DFT results

At the PBE level, GaInCu2O4 (C2/m, No. 12) shows an atomic volume of 13 Å^3/atom. According to PBE, Ni4AuCuSn2 (Amm2) (remark: doubtful: it includes the strain energy of another functional's geometry) has a formation energy from the elements of -0.1 eV/atom. At the PBEsol0 level, gray As (R-3m) (-2.4% uniaxial strain along [1-100]) shows a calculated bandgap of 0.0 eV. In experiments on unstrained As (grey amorphous), the band gap is 1.2 eV (300 K). At the r2SCAN level, NbWS2Te2 (P-6m2, No. 187) (remark: doubtful: it includes the strain energy of another functional's geometry) shows a formation energy from the elements of -0.5 eV/atom. At the PW91 level, AlPtTa3Nb3 (R3, No. 146) shows a formation energy from the elements of -0.3 eV/atom. At the WC level, RbSnI3 (Pm-3m) shows a formation energy from the elements of -1.1 eV/atom. According to PBE, CrTiCN (R3m) (-3% biaxial strain in the (0001) plane) (remark: doubtful) has a net spin moment of 0.2 μ_B/atom. At the r2SCAN level, MnFeGaAs (P21) (+2.25% biaxial strain in the (010) plane) shows a calculated bandgap of 0.0 eV. At the SevenNet-l3i5 (machine-learned potential) level, NbHf2O6 (P-3m1, No. 164) shows a shear modulus (VRH average) of 96.43 GPa, a Hill-averaged Young's modulus of 257.1 GPa, an elastic stiffness constant C11 of 379.0 GPa, an elastic stiffness constant C12 of 175.5 GPa, an elastic stiffness constant C13 of 217.6 GPa and an elastic stiffness constant C33 of 335.3 GPa. According to LDA, Al2PAs (R3m, No. 160) has a bulk modulus B of 82 GPa. At the PBE level, BaPdZnAs2 (C2/m) (+1.6% biaxial strain in the (001) plane) shows a d_max from As to its first coordination shell of 2.662 angstrom and an εzz (z normal to the (001) plane) of -0.942 %. According to MACE-MPA-0 (machine-learned potential), Ga3Ni2 (P-3m1, No. 164) has a formation energy from the elements of -0.4 eV/atom. At the PBEsol level, SrSnI2 (P-3m1) shows an atomic volume of 38 Å^3/atom. At the PET-OMat-S (machine-learned potential) level, FeMgF4 (Cmmm, No. 65) (-1.5% uniaxial strain parallel to [001]) shows a lowest zone-center optical phonon frequency (negative if imaginary) of 50.43 cm⁻¹. At the PBEsol level, HgPbSSe (P4/mmm, No. 123) (lattice parameters set to PbCdSSe values) shows an electronic DOS in a window of about ±0.2 eV centered on the Fermi energy of 0.252 states/eV per atom and a ⟨vF⟩ of 6.709 10⁵ m/s. According to PET-OMAD-S (machine-learned potential), GaAl4P5 (Imm2) has an atomic volume of 20 Å^3/atom. At the r2SCAN level, half-Heusler BiPtDy ((001) plane strained biaxially by -1%) (remark: doubtful: the cells may be in different spin or electronic states, so their differences needn't come from the stated change) shows a net spin moment of 1.6 μ_B/atom. According to PET-OMat-S (machine-learned potential), Nb3Sb (Pm-3n) (+2% biaxial strain in the (111) plane) has an E_strain of 8.597 meV/atom and an average in-plane stress (σxx + σyy)/2 (tensile > 0) of 3.683 GPa. At the PET-OMat-S (machine-learned potential) level, Ti3SeS2 (P-6m2, No. 187) (-0.5% uniaxial strain parallel to [0001]) shows an atomic volume of 16 Å^3/atom. According to PBEsol, Ruddlesden-Popper ZrSr2O4 has a lowest zone-center optical phonon frequency (negative if imaginary) of -47.14 cm⁻¹. At the PBE level, Zr4Al3C6 (P63/mmc) shows an electronic DOS in a window of about ±0.4 eV centered on the Fermi energy of 0.095 states/eV per atom. At the PBE level, orthorhombic cobalt diselenide shows a calculated density of 6.949 g/cm³, a mean nearest-neighbour (NN) spacing of 2.398 angstrom, a unit-cell parameter a of 4.889 angstrom, a lattice parameter b of 5.821 angstrom, a c lattice constant of 3.641 angstrom and an average of the 6 shortest interatomic distances from the Co site of 2.405 angstrom. Experimentally, CoSe2 (Pnnm) has a density of 7.23 g/cm³ (marcasite, from X-ray cell). At the vdW-DF-cx level, wurtzite BeTe (P63mc) shows a calculated Eg^dir of 3.426 eV. Experiment gives BeTe (zinc blende, F-43m) a smallest direct gap of 4.1 eV (300 K, optical reflection). At the Tersoff (force field) level, zinc blende gallium(III) arsenide (F-43m, No. 216) ((001) plane strained biaxially by -0.8%) shows a lowest zone-center optical phonon frequency (negative if imaginary) of 352.9 cm⁻¹.